With VASP (PBEsol, Makov-Payne), we obtain for fourfold vacancy in polar HfO2 at Δμ(O) = −2 eV a depth of the first electron of 1.94 eV, an optical depth of the first electron of 3.09 eV, a correlation energy U of 0.190 eV and a binding energy of 0.000 eV.